Simulation summary

Crystal  Space group  Case  Method  Remark  Result
Cl2FLa  R3m  +1.5% axial strain in the [1-100] direction  PBEsol+D3  doubtful: it relaxed to a cell whose proportions differ from the given one's by over 8%  reciprocal of the direction-averaged inverse hole effective mass 0.931 m₀; strain energy per atom 1.306 meV per atom; uniaxial stress σ (positive in tension) 1.275 GPa
InPd3  Pm-3m  -  MS2  -  electronic density of states near the Fermi level (within about 0.2 eV) 0.813 states/eV per atom; average Fermi velocity 3.656 10⁵ m/s
NbWMoS6  P3m1  -  rVV10  -  bulk modulus B 58 GPa
BaFInTe2  P4/mmm  -  PBEsol  -  mean atomic volume 29.3 A^3/atom
AgCu2InPd2  P-6m2  at the lattice parameters of Ni2AgCu2In  PBEsol+DMFT  -  long-time d-shell moment in the paramagnet (maximum over sites) 0.016 μ_B; max. d-shell μ_inst 0.637 μ_B; QP mass enhancement 1.009
SrMgNiPdSi2  P2/m  -  PBEsol  -  theoretical bandgap 0.00 eV
Sc5SiTe4  I4/m  -  r2SCAN  -  unit-cell parameter a 9.246 Å; c 5.774 Å; mass density 5.136 g/cm^3; average distance from each atom to its closest neighbor 2.754 Å
IrPd3Y2  R-3m  at 12 gigapascals  BEEF-vdW  -  electronic density of states near the Fermi level (within about 0.2 eV) 0.709 states/eV per atom
MnFe3Co3Pt  P4mm  -  r2SCAN  not the ground state  total magnetic moment per atom 2.23 μ_B/atom
AgFO2Se  P2_1/m  -  r2SCAN  doubtful  reciprocal of the direction-averaged inverse hole effective mass 2.421 m₀
CGe6Si3  I-4m2  -  PET-OMat-S (machine-learned potential)  -  mean atomic volume 20.1 A^3/atom
SSc4W3  Cmmm  -  BEEF-vdW  -  mean atomic volume 19.3 A^3/atom
NiTa3  Pm-3n  -  MACE-MPA-0 (machine-learned potential)  -  speed of sound (longitudinal, polycrystalline) 4.296 km s⁻¹; transverse sound velocity v_t of the polycrystalline aggregate 2.340 km s⁻¹; Debye temperature derived from elastic moduli 307.5 K
Al2CuFe2RhTi2  P-4m2  -  r2SCAN  doubtful  electronic density of states near the Fermi level (within about 0.2 eV) 0.391 states/eV per atom
VPt3  Pmmn  -  PBEsol  -  electronic density of states near the Fermi level (within about 0.2 eV) 0.890 states/eV per atom; shear modulus (VRH average) 93.82 GPa; modulus of elasticity (Hill average) 253.4 GPa; E − E(Pm-3m) -29.19 meV per atom; isotropic Poisson ratio (VRH) 0.350; speed of sound (longitudinal, polycrystalline) 4.712 km s⁻¹
Cu7Pt2  P-31m  -  PBEsol  -  C33 309.9 GPa; C44 55.74 GPa; isotropic Poisson ratio (VRH) 0.352; speed of sound (longitudinal, polycrystalline) 4.727 km s⁻¹; transverse sound velocity v_t of the polycrystalline aggregate 2.262 km s⁻¹; Debye temperature derived from elastic moduli 327.6 K
C10H6B2F4N4  C2/m  -  rMS-RPBEl  doubtful  reciprocal of the direction-averaged inverse hole effective mass 2.479 m₀
Al3In4P6Sb  R3m  -  PBEsol  -  C13 38.67 GPa; C33 132.4 GPa; C44 30.22 GPa; isotropic Poisson ratio (VRH) 0.285; H_V (empirical estimate) 5.226 GPa; speed of sound (longitudinal, polycrystalline) 5.285 km s⁻¹
HfO2  Pmn2_1  +3.38% [100]/[010] shear strain  LDA  -  strain energy per atom 3.985 meV per atom; shearing stress (τ) 3.529 GPa
BiF6Mg  C2/m  -  LDA  -  mean atomic volume 12.4 A^3/atom
As4LaLu3  Cmmm  -  PBEsol  -  electronic density of states near the Fermi level (within about 0.2 eV) 0.123 states/eV per atom
S4Te2Zr3  P3m1  at 1.5 gigapascals  HSE06+D3(BJ)  -  electronic density of states near the Fermi level (within about 0.2 eV) 0.127 states/eV per atom
Ta2WGe2  P4/mbm  -1.5% biaxial strain in the (001) plane  r2SCAN+SOC  -  electronic density of states near the Fermi level (within about 0.2 eV) 0.483 states/eV per atom; strain energy per atom 7.897 meV per atom; mean biaxial stress (tension positive) -5.310 GPa
SrNiF4  Cmcm  on the lattice of SrHgF4  HSE06  -  total magnetic moment per atom 0.33 μ_B/atom